{"formula": "K₂TaBiO₆", "sg": "Fm3̄m", "xc": "SevenNet-l3i5 (machine-learned potential)", "Debye characteristic temperature from elastic data [K]": 491.8}
{"formula": "La₃ThZn₂", "sg": "Fmm2", "xc": "PET-MAD-S 1.6 (machine-learned potential)", "remark": "doubtful: it relaxed to a cell whose proportions differ from the given one's by over 8%", "Debye characteristic temperature from elastic data [K]": 127.4}
{"formula": "Ga2Al4As3Sb3", "sg": "Pm", "xc": "PET-OMat-S (machine-learned potential)", "Debye characteristic temperature from elastic data [K]": 300.4}
{"formula": "In₃GaP₄", "sg": "Amm2", "xc": "r2SCAN", "Debye characteristic temperature from elastic data [K]": 329.7}
{"formula": "TaNbTe₈", "sg": "P422", "xc": "RPBE", "Debye characteristic temperature from elastic data [K]": 175.8}
{"formula": "Sr₂Fe₄P₃Br₃", "sg": "Amm2", "xc": "PET-OMat-S (machine-learned potential)", "Debye characteristic temperature from elastic data [K]": 203.4}
{"formula": "SiGeC₂", "sg": "P4̄m2", "xc": "r2SCAN", "Debye characteristic temperature from elastic data [K]": 911.1}
{"formula": "CdMg₃S₂Se₂", "sg": "Cmm2", "xc": "PBEsol", "Debye characteristic temperature from elastic data [K]": 251.9}
{"formula": "Cd₂SeS", "sg": "P4/mmm", "xc": "PBE", "Debye characteristic temperature from elastic data [K]": 262.4}
{"formula": "FeCo₈Se₆S₂", "sg": "I4/mmm", "xc": "PET-OMat-S (machine-learned potential)", "Debye characteristic temperature from elastic data [K]": 345.8}
{"formula": "TiMoWSnS8", "sg": "P-1", "xc": "PET-MAD-S 1.6 (machine-learned potential)", "Debye characteristic temperature from elastic data [K]": 300.8}
{"formula": "NbWTi2O8", "sg": "Cm", "xc": "PET-MAD-S 1.6 (machine-learned potential)", "Debye characteristic temperature from elastic data [K]": 450.3}
{"formula": "K₂Na₃Cl₅", "sg": "I4/mmm", "xc": "r2SCAN", "Debye characteristic temperature from elastic data [K]": 277.4}
{"formula": "TaW₆", "sg": "C2/m", "xc": "PBEsol", "Debye characteristic temperature from elastic data [K]": 365.9}
{"formula": "Cd3HgSe4", "sg": "P-43m", "xc": "PET-OMat-S (machine-learned potential)", "Debye characteristic temperature from elastic data [K]": 169.4}
{"formula": "HfZr2N3", "sg": "Immm", "xc": "PBE", "Debye characteristic temperature from elastic data [K]": 583.6}
{"formula": "L10 PdPt", "sg": "P4/mmm", "xc": "EAM (force field)", "Debye characteristic temperature from elastic data [K]": 266.5}
{"formula": "GaTaO₄", "sg": "Cmc2₁", "xc": "SevenNet-0 (machine-learned potential)", "Debye characteristic temperature from elastic data [K]": 374.9}
{"formula": "TaAsP", "sg": "C2/m", "xc": "PBEsol", "Debye characteristic temperature from elastic data [K]": 440.8}
{"formula": "InPbI₃", "sg": "Cmcm", "xc": "PET-OMAD-S (machine-learned potential)", "Debye characteristic temperature from elastic data [K]": 96.57}
{"formula": "SnGe3Hf2N8", "sg": "Pm", "xc": "PET-MAD-S 1.6 (machine-learned potential)", "Debye characteristic temperature from elastic data [K]": 327.7}
{"formula": "Cd₂TeSe", "sg": "P4̄m2", "xc": "MACE-MPA-0 (machine-learned potential)", "Debye characteristic temperature from elastic data [K]": 159.6}
{"formula": "Mg₃CdO₄", "sg": "Pm3̄m", "xc": "PBEsol", "Debye characteristic temperature from elastic data [K]": 668.7}
{"formula": "CdInGaSe₄", "sg": "I4̄", "xc": "SevenNet-l3i5 (machine-learned potential)", "Debye characteristic temperature from elastic data [K]": 189.4}